Calculated properties

formula & system & functional & remark & log10 of the equilibrium fractional coverage by the intact molecule, ignoring reactions (250 °C) \\
\hline
clean Ru(0001) & tetrakis(dimethylamido)hafnium adsorbed on a full inhibitor layer of butylamine (bound by BuNH2 → C4H10N* + ½ H2; 2.5 per nm²), 1.57 nm² cell, gas at 10 Pa & transition-state theory on r²SCAN+rVV10 & not checked against measurements; with estimated vibrations & -6.5 \\
methylated amorphous SiO2 (a model of SiOCH), with 2.8 Si-CH3 and 1.4 OH per nm² & HCOOH adsorbed, 1.45 nm² cell, gas at 10 Pa & transition-state theory on optB88-vdW//r²SCAN+rVV10 & not checked against measurements; one patch of a glass that a learned potential made; the slab may have a lower form & -4.9 \\
amorphous Al$_2$O$_3$ with 7.2 OH/nm² & tricarbonyl(cycloheptatriene)molybdenum adsorbed on a full inhibitor layer of aniline (bound by aniline + OH* → C6H6N* + H2O; 4.5 per nm²), 1.11 nm² cell, gas at 10 Pa & transition-state theory on optB88-vdW//r²SCAN+rVV10 & not checked against measurements; one patch of a glass that a learned potential made; the slab has a lower form; with estimated vibrations & -7.8 \\
clean W(110) & HfI4 adsorbed on a full inhibitor layer of butylphosphonic acid (bound by BuPO3H2 → PC4H10O3* + ½ H2; 5.4 per nm²), less one molecule per cell,, 1.48 nm² cell, gas at 10 Pa & transition-state theory on optB88-vdW//r²SCAN+rVV10 & not checked against measurements; the reference layer relaxed to a lower form; with estimated vibrations & -7.5 \\
a-Si$_3$N$_4$ with 4.3 NH$_2$/nm² and 4.3 NH/nm² & H2 adsorbed on a full inhibitor layer of methanesulfonic acid (bound by MeSO3H + NH2* → CH3SO3* + NH3; 3.4 per nm²), 1.16 nm² cell, gas at 10 Pa & transition-state theory on HSE06-D3(BJ)//r²SCAN+rVV10 & r2SCAN+rVV10 missed its lab check on layers' densities and losses; one patch of a glass that a learned potential made; the slab has a lower form & -7.5 \\